crystal & space group & functional & remark & excess enthalpy over a mechanical mixture of P-3m1 TaSe$_2$ and P-3m1 TaTe$_2$ [meV/atom] \\
\hline
Ta4TeSe7 & P3m1 & rVV10 & doubtful: the cell and its end members may not have kept one structure & 5.745 \\